| formula | symmetry | system | method | remark | result |
|---|---|---|---|---|---|
| the reaction SiH3N(CH3)2* → SiH2N(CH3)2* + H* on Si-terminated NbSi2(10-12) precovered with 7.8 CH3 per nm² | - | 1.53 nm² cell | harmonic transition-state theory on r²SCAN+rVV10//rev-vdW-DF2 | the same calculation in rev-vdW-DF2 missed its lab check on clean surfaces' barriers; the surface itself rearranges; may include a further rebuilding of the surface; getting through the layer probably has a higher barrier; may be too fast, as any rise to the separated fragments isn't counted | log10 of the forward rate constant in s⁻¹ (200 °C) 6.2; log10 of the forward rate constant in s⁻¹ (300 °C) 7.0; log10 of the forward rate constant in s⁻¹ (400 °C) 7.5; log10 of the reaction probability per collision from the gas (300 °C, if the layer doesn't block it) -6.5 |
| Zn-doped GaSb (F-43m, 2.7×10²⁰ cm⁻³, 1.56% of Ga sites substituted) | - | periodic array of neutral dopants, at the undoped r2SCAN+rVV10 lattice, no spin-orbit coupling | r2SCAN | not checked against measurements | Fermi level below the valence band edge (undoped host with as many holes in jellium) 0.163 eV |
| amorphous HfAl2O5 | - | one Kr atom | transition-state theory on PBE0-D3(BJ) on r²SCAN+rVV10 geometries | not checked against measurements; a learned potential made the glass; uncertain by an order of magnitude or more; a real film may be far more permeable; in some cells one of the path's saddles is unconfirmed, so the barrier may be too low, or a lower path may be missing | log10 of the permeability in mol/(m s Pa) (dilute gas, 25 °C, median over 5 cells) -123.9; log10 of the permeability in mol/(m s Pa) (dilute gas, 200 °C, median over 5 cells) -83.5; log10 of the permeability in mol/(m s Pa) (dilute gas, 400 °C, median over 5 cells) -63.0 |
| wurtzite zinc(II) oxide | P6₃mc | substitutional antimony on the zinc site (Sb_Zn), charge +2, 1 unpaired electron, no free-carrier scattering, 1e20 defects/cm³, averaged over directions | HSE06 (partly with r²SCAN force constants) + T-matrix and Boltzmann transport | the same calculation in r2SCAN missed its lab check on dopants that give free carriers; the defect's scattering is probably a little low; leaves out scattering by the defect's spin or reorientation | lattice thermal conductivity at 300 K (free paths limited by boundaries to 20 nm) 7.96 W/(m K); lattice thermal conductivity at 300 K (free paths limited by boundaries to 100 nm) 12.3 W/(m K); lattice thermal conductivity at 300 K (free paths limited by boundaries to 1000 nm) 15.9 W/(m K) |
| reaction Ni(EtCp)* + H* → Ni* + EtCpH* on Al-terminated Ni2Al3(10-11) | - | EtCpH: 1-ethylcyclopentadiene | r²SCAN+rVV10//rev-vdW-DF2 | this method puts whole depositions too far uphill | reaction energy (each species adsorbed separately) 1.36 eV |
| amorphous HfO2 with 6.7 OH per nm² | - | surface O atom (bonded to Hf, and to Hf of the adsorbate; 0.3 Å below the adsorbate-free surface's top heavy atom) beside the adsorbed product of the step O-H* + O-HfCl3* → (O)2HfCl2* + HCl (earlier: HfCl4 binds at O-H and loses Cl as HCl), coverage 0.84 per nm² | r²SCAN ΔSCF on r²SCAN+rVV10 geometries | its lab check passed, but had no case like this; one small patch, and a learned potential made the glass; the product may have lower forms | core-level O 1s binding energy (from the vacuum level of the adsorbate-free surface, calibrated to one measured line) 534.13 eV; core-level O 1s binding-energy shift (relative to the substrate's own line) -0.22 eV; initial-state part of the O 1s shift (relative to the substrate's own line) -0.39 eV; final-state (screening) part of the O 1s shift (relative to the substrate's own line) 0.17 eV |
| the reaction Ti(CH3)2Cp2* + H* → Ti(CH3)Cp2* + CH4* on N/Ti-terminated TiN(100) | - | - | RPBE//rev-vdW-DF2 | - | activation barrier from the separately adsorbed reactants 0.91 eV |
| α-Al2O3 | R-3c | C on Al's site next to Ca on Al's site, charge +1, spin 1/2, about C1 symmetry, nucleus: Al with 6 O at 1.84 to 1.97 Å, 3.85 Å from the atom with the most spin | r²SCAN on HSE06 geometries | a lower, rearranged state exists; the isotropic part lacks core polarization | isotropic ²⁷Al hyperfine coupling a 10.4 MHz; axial ²⁷Al hyperfine coupling b (A∥ = a + 2b) 3.63 MHz |